First-principles data

We ran DFT-PBEsol on a (1 0 0) slab of TaNbN2 (Imm2, No. 44) (4.4-Å-thick slab) and found that its mean distance to the closest neighbouring atom is 2.091 Å, its vertical distance between the film's topmost and bottommost nuclei is 2.804 Å and its shortest interatomic distance d_min is 2.031 Å.
When a (001)-cut slab of tantalum(IV) carbide (~11 Å thick, outermost Ta replaced by Zr) is calculated with DFT-PBEsol, the mean distance to the closest neighbouring atom is 2.212 Å, the distance between the outermost atomic planes is 8.951 Å and the first-neighbor distance from a substitutional site to the film's host atoms is 2.207 Å.
When a (11-20) slab of HfZrSe4 (R-3m, No. 166) (9.9-Å-thick slab) is calculated with DFT-PBEsol, the mean distance to the closest neighbouring atom is 2.615 Å, the vertical distance between the film's topmost and bottommost nuclei is 9.128 Å and the shortest interatomic distance d_min is 2.600 Å.
We ran PBE+D3(BJ) on a nanosheet of Bi2Sb2STeSe4 (Pm, No. 6) (layer count 1) and found that its mean distance to the closest neighbouring atom is 2.827 Å, its distance between the outermost atomic planes is 7.198 Å, its a is 4.077 Å and its lattice parameter b is 7.074 Å.
We ran DFT-PBEsol on a (11-20) slab of Pb2SSe (R-3m, No. 166) (8.5-Å-thick slab) and found that its mean distance to the closest neighbouring atom is 2.761 Å, its vertical distance between the film's topmost and bottommost nuclei is 6.294 Å and its shortest interatomic distance d_min is 2.726 Å.
When a (1 1 0) slab of cubic caesium hexafluoroaluminate (13.0-Å-thick slab) is calculated with DFT-r2SCAN, the mean distance to the closest neighbouring atom is 2.151 Å, the vertical distance between the film's topmost and bottommost nuclei is 11.85 Å and the shortest interatomic distance d_min is 1.780 Å.
We ran DFT-PBEsol on a (11-20) slab of silver cobaltite (R-3m, No. 166) (4.3-Å-thick slab) and found that its mean distance to the closest neighbouring atom is 1.880 Å, its vertical distance between the film's topmost and bottommost nuclei is 2.747 Å and its shortest interatomic distance d_min is 1.802 Å.
We ran DFT-PBEsol on a (10-10) slab of lutetium monosulfide (P63/mmc, No. 194) (12.5-Å-thick slab) and found that its mean distance to the closest neighbouring atom is 2.659 Å, its vertical distance between the film's topmost and bottommost nuclei is 11.36 Å and its shortest interatomic distance d_min is 2.623 Å.
When a (0 0 1) slab of monoclinic hafnium dioxide (P21/c, No. 14) (10.4-Å-thick slab) is calculated with DFT-PBEsol, the mean distance to the closest neighbouring atom is 2.004 Å, the vertical distance between the film's topmost and bottommost nuclei is 9.895 Å and the shortest interatomic distance d_min is 1.945 Å.
When a (1 1 1) slab of palladium (Fm-3m, No. 225) (4.5-Å-thick slab) is calculated with DFT-PBEsol, the mean distance to the closest neighbouring atom is 2.744 Å, the vertical distance between the film's topmost and bottommost nuclei is 2.255 Å and the shortest interatomic distance d_min is 2.744 Å.
We ran DFT-r2SCAN on the (11-20) surface of InAlO3 (R3m) (9.7 Å film) and found that its mean distance to the closest neighbouring atom is 1.892 Å, its vertical distance between the film's topmost and bottommost nuclei is 8.623 Å and its shortest interatomic distance d_min is 1.717 Å.
When a (1 1 0) slab of MgCuSn (F-43m, No. 216) (10.9-Å-thick slab) is calculated with DFT-PBEsol, the mean distance to the closest neighbouring atom is 2.631 Å, the vertical distance between the film's topmost and bottommost nuclei is 8.785 Å and the shortest interatomic distance d_min is 2.587 Å.